Computed values

crystal & symmetry & case & method & remark & result \\
\hline
MoSi2 & I4/mmm & substitutional Pd impurity at the Mo site (Pd_Mo) & PBEsol on r²SCAN geometries & not checked against measurements; may not be converged with the cell's size & dissolution energy of Pd with elemental bulk Pd and Mo as reference states 2.05 eV \\
polar orthorhombic (Pca21) HfO2 with N on 1.56% of the anion sites and H on 1.56% of the anion sites & - & stress-free Hf32O62NH supercell, uniform ferroelectric switching through the tetragonal phase & PBEsol & not checked against measurements & switching barrier E_b 76.1 meV per formula unit; energy of the polarization-reversed state with respect to the starting state, for a fixed dopant arrangement 3.0 meV per formula unit; spontaneous polarization P_s (half the switched charge along c) 53.1 μC/cm2 \\
amorphous Ga-Zn oxide (Ga:Zn = 1:1) & - & Ga atom (neighbours O at 1.86, 1.86, 1.88 and 2.04 Å; H at 1.77 Å; nearest metal Ga at 2.79 Å; 1.77 Å from the defect) at an O vacancy holding two H (charge +2; as one H on metal and a hydroxyl; the missing O was bonded to 2 Ga and 1 Zn; nearest metals Ga at 1.7 Å, Ga at 1.9 Å, Zn at 2.3 Å, Zn at 2.7 Å and Ga at 3.4 Å) & LAK ΔSCF on r²SCAN geometries & not checked against measurements; a learned potential made the glass; without the cell's charged background, about 0.2 eV higher per unit of positive charge & Ga 2p BE shift vs. mean Ga BE of the defect-free film 0.42 eV \\
In on Hf's site near the interface of amorphous HfO2 on amorphous InGa3Zn2O8 & - & 0.4 Å into the amorphous HfO2 from interface 1, at a site bonded to 6 O, Fermi level at the VBM of amorphous InGa3Zn2O8, against tetragonal In and hcp Hf & HISS & one site in one model; a hybrid's energy for a metal is a doubtful reference; not checked against measurements & defect formation energy in charge state 0 7.93 eV; defect formation energy in charge state -1 9.81 eV \\
substrate-free Hf0.5Zr0.5O2 film 6 cation layers thick, cut parallel to the (111) plane of the monoclinic P21/c crystal & - & Hf and Zr in alternate planes, bare, doped with 2 N for O and 1 O vacancy per 49 Å² cell, dopants in the middle layers & r²SCAN+rVV10 & not checked against measurements; the k-mesh can miss a band edge & ionization potential (IP) at the face with the higher vacuum level 7.01 eV; ionization energy of the surface with the lower vacuum level 6.98 eV; electron affinity of the surface with the higher vacuum level 3.36 eV; χ (surface with lower E_vac) 3.34 eV; theoretical energy gap (counting any surface states) 3.65 eV \\
C2H2/m-HfO2(-111) (clean surface) & - & undissociated, 0.76 molecules/nm² & r²SCAN+rVV10 & - & adsorption energy, defined as E(adsorbate/surface) − E(surface) − E(free adsorbate) -1.22 eV \\
Na2Si2O5 glass & - & one H2O molecule, at one cell's bottleneck, in a ring of 1 Na, 6 Si and 7 O atoms, centred 1.18 Å from the nearest atom of the undisturbed glass, closest contact H to O 1.43 Å & transition-state theory on r²SCAN+rVV10 & not checked against measurements; a learned potential made the glass; bonds of the glass change; for the intact gas, which may also react with the glass; one of the path's saddles is unconfirmed, so the barrier may be too low; a lower path may be missing; uncertain by an order of magnitude or more; a real film may be far more permeable & log10 of that cell's dilute-gas permeability in mol/(m s Pa) at 200 °C -18.1; log10 of that cell's dilute-gas permeability in mol/(m s Pa) at 400 °C -17.5 \\
w-AlN & - & S-S pair (S_N–S_N), charge -1, spin 1/2, about Cs symmetry, nucleus: N with 4 Al at 1.83 to 1.89 Å, 1.89 Å from the atom with the most spin, mean of 2 alike & r²SCAN on HSE06 geometries & in a test radical the isotropic part was over 25% off the all-electron value & ¹⁴N isotropic hyperfine coupling constant 40.1 MHz; ¹⁴N dipolar HFCC A_dip (A∥ = A_iso + 2A_dip) 2.01 MHz \\
bare rutile TiO2(110) & - & O atom (in C2H3O2; bonded to C, and to Ti of the surface; one of 2 alike) of reacted acetic acid (split into C2H3O2 (on Ti) and H (on O)), coverage 0.87 per nm² & r²SCAN+rVV10 & other products may be lower & internuclear distance of the oxygen-carbon bond 1.27 angstrom; bond length between adsorbate O and surface Ti 2.01 angstrom; height z (z = 0 at the top heavy atom of the adsorbate-free surface) 0.7 angstrom \\
amorphous In-Zn-O with In:Zn = 1:3 & - & Zn atom (bonded to 4 O; 3.99 Å from the defect) at interstitial H (charge +1; as a hydroxyl; nearest metals Zn at 2.3 Å, Zn at 2.4 Å, Zn at 2.5 Å, Zn at 2.8 Å and In at 3.3 Å) & HSE06 on r²SCAN geometries & such values missed their lab check; a learned potential made the glass; includes a lasting rearrangement of the glass & C_Q(⁶⁷Zn) 35.3 MHz \\
zirconium adatom on tungsten (211) & - & - & RPBE & the same calculation in r2SCAN+rVV10 missed its lab check on barriers & hopping diffusion barrier E_hop along the lowest-barrier direction 0.530 eV; activation energy for adatom hopping in the second easiest direction 2.621 eV; exchange-mechanism migration barrier of the adatom at the surface 2.137 eV \\
m-ZrO2 & - & Sr-C pair (Sr_Zr–C_O), charge +1, spin 1/2, on the O site with 3 Zr at a mean 2.09 Å, about C1 symmetry, nucleus: Zr with 7 O at 2.02 to 2.42 Å and 1 C at 2.77 Å, 2.77 Å from the atom with the most spin & r²SCAN on HSE06 geometries & this charge is never the stable one; the isotropic part is numerically unsure by about 3 MHz; the isotropic part lacks core polarization; in a test radical the isotropic part was over 25% off the all-electron value & ⁹¹Zr isotropic hyperfine coupling constant 6.72 MHz \\
galena (PbS) & Fm-3m & interstitial Si atom (Si_i) & DD-RSH-CAM & - & nearest-neighbour distance d_NN of Si (neighbour: S), charge +4 2.13 angstrom; nearest-neighbour distance d_NN of Si (neighbour: S), charge +2 2.14 angstrom \\
the aqueous cleavage of the Ge-O bond of Ge(GeH3)3-OGeH3 (a cluster model of germanium's native oxide) by HF2⁻ & - & 3 further explicit waters, etchant at 1 mol/L, associative path & ωB97M-V/SMD//B3LYP-D4 & this method missed its lab check & Gibbs free energy of the reactant complex relative to the separated reactants at 25 °C 23.0 kJ/mol; Gibbs free energy of the intermediate (adduct) relative to the separated reactants at 25 °C 34.8 kJ/mol; Gibbs energy of the second transition state relative to the separated reactants (Ge-F forms, Ge-O breaks and H transfer, 25 °C) 57.0 kJ/mol; relative Gibbs energy of the post-reaction complex (25 °C, separated reactants as zero) 12.6 kJ/mol \\
4H-SiC & - & N-Be pair (N_C–Be_Si), 4H polytype, charge 0, spin 1/2, on the hexagonal site of C and the hexagonal site of Si, about Cs symmetry, nucleus: C with 1 Be at 1.81 Å and 3 Si at 1.85 to 1.87 Å, 3.17 Å from the atom with the most spin, mean of 2 alike & HSE06 & - & isotropic ¹³C hyperfine coupling constant 13.7 MHz; b(¹³C) (where A∥ = a + 2b) 6.69 MHz; Voronoi spin population of the atom 0.061 electrons; atomic s spin population ρ_s (PAW sphere) 0.003 electrons; p-orbital spin population in the atom's PAW sphere 0.036 electrons \\
O vacancy with added 2 H near the interface of SiO2 on Si0.75Ge0.25(110) strained to Si & - & 0.3 Å into the a-SiO2 from interface 1 & HSE06 & one site in one model & net magnetic moment (spin only) in charge state -1 1 μ_B; max. Hirshfeld spin per atom (Si, q = -1) 0.47 μ_B \\
amorphous InGaZnO_x (In/Ga/Zn molar ratio 10/1/1) & - & In atom (bonded to 6 O at 2.13 to 2.27 Å), defect-free quenched configuration #6 & r²SCAN & such values missed their lab check, which had only other elements; a learned potential made the glass & indium-115 quadrupolar coupling C_Q -129 MHz; quadrupole asymmetry parameter η 0.84 \\
diamond cubic Si & Fd-3m & Pt on Si's site next to Zn on Si's site, charge -1, spin 1/2, about Cs symmetry, nucleus: Si with 4 Si at 2.35 to 2.36 Å, 3.92 Å from the atom with the most spin, mean of 2 alike & DD-PBE0 on HSE06 geometries & sensitive to the k-mesh & Voronoi spin population of the atom 0.033 electrons \\
single H trapped at an O vacancy in amorphous In–Si–O with an In:Si cation ratio of 14:1 & - & - & HSE06 (relaxed in HSE06) & a learned potential made the glass; not checked against measurements; the RPA puts such levels lower in energy; some of its traps are shallow in r2SCAN, and may ionise in a larger cell; leaves out sites that trap nothing; at some sites another trap is over 1 eV lower & spread (1σ) of the +1/-1 defect transition level over sites 0.39 eV; standard deviation of the (+1/-1) charge transition level over sites, after any downhill hop in each charge state 0.44 eV \\
amorphous In2O3 & - & O atom (bonded to 3 In; to 4 In without the defect; 3.40 Å from the defect) at an O vacancy (charge 0; the missing O was bonded to 3 In; nearest metals In at 1.8 Å, In at 2.0 Å, In at 2.6 Å, In at 3.5 Å and In at 3.8 Å) & LAK on r²SCAN geometries & such values missed their lab check; a learned potential made the glass; the structure isn't a minimum in HSE06 & electric quadrupole coupling constant C_Q of the O-17 nucleus 3.27 MHz \\
the reaction SiH4* → SiH3* + H* on Si-terminated MnP-type RhSi(011) (axes b < a < c) precovered with 4.4 CH2CHCH2 per nm² & - & 1.58 nm² cell & r²SCAN+rVV10//rev-vdW-DF2 & the same calculation in rev-vdW-DF2 missed its lab check on clean surfaces' barriers; the saddle has no imaginary mode on a rigid slab; the saddle is mainly another motion than the bond's breaking; it binds differently on the clean surface & change in transition-state energy from the clean surface, with both energies relative to the gas 0.86 eV \\
a-InGaZnO4 at a low density of 5.24 g/cm³ & - & Zn atom (bonded to 4 O; 3.28 Å from the defect) at interstitial H (charge +1; as a hydroxyl; nearest metals Ga at 2.4 Å, Ga at 2.6 Å, In at 2.8 Å, In at 3.1 Å and Zn at 3.3 Å) & LAK on r²SCAN geometries & such values missed their lab check; a learned potential made the glass; includes a lasting rearrangement of the glass; the sign means little, as η is near 1 & C_Q(⁶⁷Zn) -36.3 MHz \\
α-quartz SiO2(0001) with 9.7 F per nm² and adsorbed CO & - & undissociated, 0.70 molecules/nm² & HSE06-D3//r²SCAN+rVV10 & not checked against measurements & adsorption energy, defined as E(adsorbate/surface) − E(surface) − E(free adsorbate) -0.15 eV \\
SiCH3 on Ni-terminated δ-Ni2Si(100) (b < a < c setting) with 2.9 PF3 nm⁻² preadsorbed & - & 1.05 nm² of surface per periodic cell & RPBE//rev-vdW-DF2 & the same calculation in rev-vdW-DF2 missed its lab check on clean surfaces & formation energy referenced to gas-phase CH4, SiH4 and H2 -0.06 eV; adsorption energy difference from the bare surface (positive if weaker) 0.22 eV \\
near-interface H interstitial in Al2O3/Si(001) & - & 0.8 Å into the Si from interface 1, the upper (001) face of Si against Al2O3, bonded to 1 O at charge +1, bonded to 1 Si at charge -1, Fermi level at the VBM of Si, against H2 molecules & HISS & one site in one model; not checked against measurements & defect formation energy in charge state 0 1.44 eV \\
amorphous In-Zn-O with In:Zn = 1:5 & - & Zn atom (bonded to 4 O; 3.82 Å from the defect) at an O vacancy holding two H (charge +2; as one H on metal and a hydroxyl; the missing O was bonded to 4 Zn; nearest metals Zn at 1.9 Å, Zn at 2.0 Å, Zn at 2.2 Å, Zn at 2.4 Å and Zn at 2.7 Å) & LAK on r²SCAN geometries & such values missed their lab check; a learned potential made the glass & C_Q(⁶⁷Zn) 38.1 MHz \\
bare Al(111) surface & - & ordered monolayer of the phosphonic acid C11H26NO3P (R-PO(OH)2 → RPO3H* + ½ H2, R = 11-aminoundecyl), 4.84 molecules per square nanometre, with 1 in the computational cell & optB88-vdW on rev-vdW-DF2 geometries & not checked against measurements; a thicker slab binds a little more weakly & SAM formation energy per molecule vs the unfunctionalized surface and gas-phase precursor (negative if exothermic) -3.95 eV \\
wurtzite GaN & P63mc & N-Al pair (N_i–Al_Ga), most stable geometry for each charge state & HSE06 & not checked against measurements & change in defect formation energy at -1.5% volumetric strain under hydrostatic deformation, charge state 0 165 meV; change in defect formation energy at +1.5% volumetric strain under hydrostatic deformation, charge state 0 -164 meV; change in defect formation energy at -2% biaxial strain in the (001) plane for charge state 0 349 meV; change in defect formation energy at -1% strain under uniaxial stress along [100] for charge state 0, most favorable orientation -1 meV; change in defect formation energy at +1% strain under uniaxial stress along [100] for charge state 0, most favorable orientation -104 meV \\
alpha-Al2O3(1-102) bearing 4.1 terminal OH/nm² and 4.1 bridging OH/nm² & - & etch step HBr(g) → Br (on 1 Al) + H (on 1 O) (HBr splitting its H-Br bond, starting over Al and O), computational cell spanning 1.22 nm² in the surface plane & r²SCAN+rVV10 & - & slab HOMO energy vs. vacuum before the reaction step -6.53 eV; vacuum-aligned LUMO level of the starting slab -1.34 eV; dipole change Δμ per cell along the outward surface normal (adsorbed-product state minus starting surface) -0.34 e Å \\
hexagonal La2O3 & P-3m1 & N-N pair (N_O–N_O), charge +2, spin 1, on the O site with 6 La at a mean 2.73 Å and the O site with 4 La at a mean 2.39 Å, about Cs symmetry, nucleus: O with 6 La at 2.61 to 2.88 Å, 4.11 Å from the atom with the most spin, mean of 2 alike & r²SCAN on HSE06 geometries & - & ¹⁷O quadrupolar coupling constant C_Q 0.54 MHz; Voronoi spin population of the atom 0.009 electrons \\
one Cs atom on suspended single-layer 1H-MoSe2 containing one Mo vacancy & - & at the saddle point for penetration through the sheet & r²SCAN+rVV10 & - & structural deformation energy of the sheet 2.28 eV \\
Ru(0001)-(2×2)-O (hcp hollow, 1/4 ML) & - & band of the bend of CH bonded to two C and Pt (the 2nd highest in wavenumber of 5 such; one mode per cell) at the reacting site after the step Pt(MeCp)Me3 → C9H15Pt* + H* (Pt(MeCp)Me3 dissociates at a C-H bond of the ring's methyl), cell covering 1.0 square nanometres & r²SCAN+rVV10 & not checked against measurements; the product may have lower forms & IR band intensity per simulation cell (electric field along the surface normal) 0.0 km/mol \\